HSE06 predicts that Ru2 Si1 (Fm-3m) (remark: doubtful: it includes the strain energy of another functional's geometry) has a heat of formation of -0.1 eV/atom.

r2SCAN predicts that Ge1 Sb1 Zn1 (P-3m1) has a cell volume per atom of 27 Å³/atom.

HSE06 gives FeNbO4 (ferric niobate) (F222) a calculated bandgap of 2.8 eV. Experiment gives FeNbO4 (phase not stated) an optical gap of 2.05 eV (indirect, photoelectrolysis quantum efficiency).

optPBE-vdW predicts that In2 Pd1 Pt1 (Immm) has a density of electronic states g(E) within roughly 0.4 eV on either side of the Fermi level of 0.382 states/eV per atom.